zinc-blende CdTe (F-43m), interstitial O, with the pure elements as reservoirs by rev-vdW-DF2 with HSE06 band edges (remark: a lower state may be missing; not checked against measurements) -> defect formation energy E^f for a mid-gap Fermi level -0.18 eV, lowest-formation-energy charge state at midgap 0.00 e
galena (PbS), interstitial hydrogen atom, each chemical potential set to the energy per atom of the pure element by HSE (remark: not checked against measurements) -> defect formation energy E^f for a mid-gap Fermi level 0.86 eV, lowest-formation-energy charge state at midgap 1 e, formation energy at the VBM for charge state +1 0.45 eV, formation energy at the VBM for charge state -1 1.91 eV
MgZn3Se4 (P-43m), interstitial F, an ordered alloy, with the pure elements as reservoirs by rev-vdW-DF2 with HSE06 band edges (remark: a lower state may be missing; not checked against measurements) -> defect formation energy E^f for a mid-gap Fermi level -2.44 eV, lowest-formation-energy charge state at midgap -1 e
In4AsP3 (P-43m), interstitial silver atom, ordered alloy, elemental reference states for all atomic chemical potentials by rev-vdW-DF2 with HSE06 band edges (remark: a lower state may be missing; not checked against measurements) -> defect formation energy E^f for a mid-gap Fermi level 1.21 eV, lowest-formation-energy charge state at midgap 1 e
monoclinic As2Se3 (P21/c), lithium on the arsenic site, occupying the 4e lattice site, which has 3 selenium nearest neighbours at 2.42 Å on average, with atoms exchanged with the pure elemental phases by HSE (remark: not checked against measurements) -> defect formation energy E^f for a mid-gap Fermi level -0.86 eV, lowest-formation-energy charge state at midgap 0.00 e, formation energy at the VBM for charge state +2 -1.94 eV, formation energy at the VBM for charge state 0 -0.86 eV, formation energy at the VBM for charge state -2 1.61 eV
Zn4SeS3 (P-43m), O on Se's site, an ordered alloy, with the pure elements as reservoirs by HSE (remark: not checked against measurements) -> defect formation energy E^f for a mid-gap Fermi level -0.80 eV, lowest-formation-energy charge state at midgap 0.00 e, formation energy at the VBM for charge state 0 -0.80 eV
GaAlSb2 (P-4m2), P on Al's site, an ordered alloy, with the pure elements as reservoirs by HSE (remark: not checked against measurements) -> defect formation energy E^f for a mid-gap Fermi level 2.28 eV, lowest-formation-energy charge state at midgap 1 e, formation energy at the VBM for charge state +2 1.38 eV, formation energy at the VBM for charge state +1 1.73 eV, formation energy at the VBM for charge state 0 2.44 eV
Si2CN4 (Aea2), interstitial Ti, with the pure elements as reservoirs by HSE (remark: a lower state may be missing; a hybrid suits this metal reservoir poorly; not checked against measurements) -> defect formation energy E^f for a mid-gap Fermi level 0.69 eV, lowest-formation-energy charge state at midgap 0.00 e, formation energy at the VBM for charge state +3 -4.99 eV, formation energy at the VBM for charge state +2 -4.40 eV, formation energy at the VBM for charge state +1 -2.17 eV, formation energy at the VBM for charge state 0 0.69 eV
normal spinel Al2MgO4, tantalum on the magnesium site, each chemical potential set to the energy per atom of the pure element by HSE (remark: a hybrid suits this metal reservoir poorly; not checked against measurements) -> defect formation energy E^f for a mid-gap Fermi level 3.41 eV, lowest-formation-energy charge state at midgap 3 e, formation energy at the VBM for charge state +3 -7.36 eV, formation energy at the VBM for charge state +2 -3.57 eV, formation energy at the VBM for charge state +1 0.97 eV, formation energy at the VBM for charge state 0 7.02 eV
InAl3P4 (P-43m), Sn on P's site, an ordered alloy, with the pure elements as reservoirs by HSE (remark: not checked against measurements) -> defect formation energy E^f for a mid-gap Fermi level 2.98 eV, lowest-formation-energy charge state at midgap -1 e, formation energy at the VBM for charge state +2 2.43 eV, formation energy at the VBM for charge state +1 2.57 eV, formation energy at the VBM for charge state 0 3.11 eV, formation energy at the VBM for charge state -1 4.18 eV
ZrHfO4 (Cmmm), interstitial manganese atom, each chemical potential set to the energy per atom of the pure element by rev-vdW-DF2 with HSE06 band edges (remark: a lower state may be missing; not checked against measurements) -> defect formation energy E^f for a mid-gap Fermi level 0.80 eV, lowest-formation-energy charge state at midgap 3 e
BiSbTe3 (P2/m), silicon on the antimony site, ordered alloy, elemental reference states for all atomic chemical potentials by HSE (remark: an unsure finite-size correction; not checked against measurements) -> defect formation energy E^f for a mid-gap Fermi level 0.75 eV, lowest-formation-energy charge state at midgap -1 e, formation energy at the VBM for charge state +1 0.71 eV, formation energy at the VBM for charge state -1 1.07 eV
luzonite AlGa3As4, gold on the gallium site, ordered alloy, elemental reference states for all atomic chemical potentials by rev-vdW-DF2 with HSE06 band edges (remark: not checked against measurements) -> defect formation energy E^f for a mid-gap Fermi level 2.07 eV, lowest-formation-energy charge state at midgap -1 e
ferroelectric LiTaO3 (R3c), Be on Li's site, with the pure elements as reservoirs by rev-vdW-DF2 with HSE06 band edges (remark: not checked against measurements) -> defect formation energy E^f for a mid-gap Fermi level -0.50 eV, lowest-formation-energy charge state at midgap 1 e
HfSiO4 (I41/amd), interstitial Mn, with the pure elements as reservoirs by HSE (remark: a lower state may be missing; a hybrid suits this metal reservoir poorly; not checked against measurements) -> defect formation energy E^f for a mid-gap Fermi level 2.50 eV, lowest-formation-energy charge state at midgap 2 e, formation energy at the VBM for charge state +4 -7.24 eV, formation energy at the VBM for charge state +3 -6.60 eV, formation energy at the VBM for charge state +2 -4.75 eV, formation energy at the VBM for charge state +1 -0.38 eV
GaAl3P4 (P-43m), Re on Ga's site, an ordered alloy, with the pure elements as reservoirs by rev-vdW-DF2 with HSE06 band edges (remark: not checked against measurements) -> defect formation energy E^f for a mid-gap Fermi level 3.17 eV, lowest-formation-energy charge state at midgap 0.00 e
MgZnO2 (Pmc21), W on Zn's site, an ordered alloy, with the pure elements as reservoirs by rev-vdW-DF2 with HSE06 band edges (remark: an unsure finite-size correction; not checked against measurements) -> defect formation energy E^f for a mid-gap Fermi level 0.63 eV, lowest-formation-energy charge state at midgap 3 e
antiferroelectric ZrPbO3, niobium on the lead site, on the 4h site with 8 O neighbours at a mean 2.73 Å, elemental reservoirs by rev-vdW-DF2 with HSE06 band edges (remark: not checked against measurements) -> defect formation energy E^f for a mid-gap Fermi level -2.30 eV, lowest-formation-energy charge state at midgap 3 e
cubic BAs, interstitial argon atom, each chemical potential set to the energy per atom of the pure element by HSE (remark: a lower state may be missing; not converged with the cell's size; not checked against measurements) -> defect formation energy E^f for a mid-gap Fermi level 11.30 eV, lowest-formation-energy charge state at midgap 0.00 e, formation energy at the VBM for charge state 0 11.30 eV
CdMg3Te4 (P-43m), lead on the cadmium site, ordered alloy, elemental reference states for all atomic chemical potentials by rev-vdW-DF2 with HSE06 band edges (remark: not checked against measurements) -> defect formation energy E^f for a mid-gap Fermi level 0.91 eV, lowest-formation-energy charge state at midgap 0.00 e
alpha-CaF2, selenium on the fluorine site, each chemical potential set to the energy per atom of the pure element by r2SCAN with HSE06 band edges (remark: not checked against measurements) -> defect formation energy E^f for a mid-gap Fermi level 8.29 eV, lowest-formation-energy charge state at midgap 0.00 e
Al7BN8 (Cm), interstitial silicon atom, ordered alloy, elemental reference states for all atomic chemical potentials by r2SCAN with HSE06 band edges (remark: a lower state may be missing; not checked against measurements) -> defect formation energy E^f for a mid-gap Fermi level 2.04 eV, lowest-formation-energy charge state at midgap 2 e
cubic ZnS, cadmium on the zinc site, each chemical potential set to the energy per atom of the pure element by rev-vdW-DF2 with HSE06 band edges (remark: not checked against measurements) -> defect formation energy E^f for a mid-gap Fermi level 0.59 eV, lowest-formation-energy charge state at midgap 0.00 e
Zn7MgSe8 (F-43m), chromium on the zinc site, ordered alloy, Wyckoff position 4b coordinated by 4 Se atoms at 2.47 Å on average, using elemental reservoirs by HSE (remark: a hybrid suits this metal reservoir poorly; not checked against measurements) -> defect formation energy E^f for a mid-gap Fermi level 0.70 eV, lowest-formation-energy charge state at midgap 0.00 e, formation energy at the VBM for charge state +1 0.23 eV, formation energy at the VBM for charge state 0 0.70 eV, formation energy at the VBM for charge state -1 2.92 eV
Ge4Se3S (P-1), phosphorus on the sulfur site, ordered alloy, elemental reference states for all atomic chemical potentials by r2SCAN+rVV10 with HSE06 band edges (remark: not checked against measurements) -> defect formation energy E^f for a mid-gap Fermi level 0.90 eV, lowest-formation-energy charge state at midgap -1 e
2H-MoTe2 (P63/mmc), interstitial N, with the pure elements as reservoirs by HSE (remark: a lower state may be missing; not checked against measurements) -> defect formation energy E^f for a mid-gap Fermi level 2.40 eV, lowest-formation-energy charge state at midgap 0.00 e, formation energy at the VBM for charge state +1 2.03 eV, formation energy at the VBM for charge state 0 2.40 eV
macedonite (TiPbO3), cadmium on the lead site, each chemical potential set to the energy per atom of the pure element by rev-vdW-DF2 with HSE06 band edges (remark: not checked against measurements) -> defect formation energy E^f for a mid-gap Fermi level 0.81 eV, lowest-formation-energy charge state at midgap 0.00 e
MgZnSe2 (P-4m2), Mo on Zn's site, an ordered alloy, with the pure elements as reservoirs by HSE (remark: a hybrid suits this metal reservoir poorly; not checked against measurements) -> defect formation energy E^f for a mid-gap Fermi level 2.94 eV, lowest-formation-energy charge state at midgap 1 e, formation energy at the VBM for charge state +2 0.57 eV, formation energy at the VBM for charge state +1 1.47 eV, formation energy at the VBM for charge state 0 3.11 eV, formation energy at the VBM for charge state -1 5.81 eV
Ge4SeS3 (P-1), Al on Ge's site, an ordered alloy, on the 2i site with 3 S neighbours at a mean 2.44 Å, with the pure elements as reservoirs by rev-vdW-DF2 with HSE06 band edges (remark: not checked against measurements) -> defect formation energy E^f for a mid-gap Fermi level -0.33 eV, lowest-formation-energy charge state at midgap -1 e
paraguanajuatite (Bi2Se3), vanadium on the bismuth site, each chemical potential set to the energy per atom of the pure element by r2SCAN+rVV10 with HSE06 band edges (remark: not checked against measurements) -> defect formation energy E^f for a mid-gap Fermi level -0.73 eV, lowest-formation-energy charge state at midgap 0.00 e
rhombohedral TiBaO3, nitrogen on the oxygen site, best-case growth conditions for incorporation, μ_N = -1.03 eV and μ_O = -4.12 eV with the elemental standard states as zero by r2SCAN with HSE06 band edges (remark: not checked against measurements) -> defect formation energy E^f for a mid-gap Fermi level 1.90 eV
wurtzite InN, bismuth on the indium site, each chemical potential set to the energy per atom of the pure element by r2SCAN with HSE06 band edges (remark: an unsure finite-size correction; not checked against measurements) -> defect formation energy E^f for a mid-gap Fermi level 0.72 eV, lowest-formation-energy charge state at midgap 2 e